Calculated properties

Crystal & Space group & Case & measured & Functional & Result \\
\hline
RaMg$_{2}$S$_{3}$ & Immm & (010) surface, 13.0 Å film & - & PET-MAD-S 1.6 (machine-learned potential) & surface formation energy 0.56 J/m² \\
MgY2CoC & P4/mmm & Pd substituting for Co, 25% Pd & - & WC & density of states N(E) averaged over approximately E$_{F}$ ± 0.4 eV 0.665 states/eV per atom \\
Ag$_{3}$Zn$_{3}$Ga$_{2}$ & C2/m & (010) surface, 6.8 Å film & - & DFT (LDA) & vacuum work function 4.05 eV \\
pyrochlore Sc$_{2}$Si$_{2}$O$_{7}$ & Fd$\bar{3}$m & - & Sc2Si2O7 (C2/m): refractive index 1.803 (at 589 nm, greatest principal value) & HSE06+BSE & electron–hole binding energy of the lowest direct excitonic state 0.792 eV; optical gap (lowest bright exciton) 5.063 eV; R(589 nm) 12.12 %; refractive index at 589 nm 2.068 \\
BaIrGe$_{3}$ & I4mm & As on the Ge site (4-fold site), 1 in 15 & - & DFT-PBEsol & substitution energy E$_{sub}$ -0.24 eV \\
SrInAlTe$_{4}$ & - & (100)-oriented slab, about 12 Å thick (on the ordered crystal's own axes), with Se for the outermost Te & - & v2-sregTM & ionization potential 5.63 eV \\
HfTi$_{2}$SiC$_{4}$ & P3m1 & - & - & TM & calculated largest eigenvalue gap in the neighborhood of the Fermi level 0.687 eV; calculated gap between the highest occupied and lowest unoccupied levels 0.687 eV \\
TiNb$_{2}$N$_{3}$ & P$\bar{6}$m2 & - & - & DFT-r2SCAN & formation energy per atom -1.42 eV atom⁻¹ \\
Hf$_{2}$PtSe$_{4}$Te$_{2}$ & Cm & 2D slab, 1 layer & - & HSE06+D3 & calculated E$_{g}$ (direct) 0.897 eV \\
CuGa2AsTe2 & - & (100) film, about 10 Å thick (on the ordered crystal's own axes), with P for the outermost As & - & HISS & ionization potential 4.62 eV \\
Cd$_{3}$Zn$_{2}$Se$_{4}$Te & Cm & neutral Se antisite on the Cd site (site 2 of 3), 30-atom cell & - & DFT-r2SCAN & calculated largest eigenvalue gap in the neighborhood of the Fermi level 0.622 eV; calculated gap between the highest occupied and lowest unoccupied levels 0.622 eV \\
Ti$_{3}$Pd$_{4}$In$_{2}$ & P$\bar{3}$m1 & - & - & DFT-PBEsol & C$_{13}$ 105.3 GPa; C$_{33}$ 224.3 GPa; C$_{44}$ 26.56 GPa; maximum spin magnetic moment on a single atom 0.250 μB; ν$_{VRH}$ 0.420; polycrystalline longitudinal sound velocity 4.529 km/s \\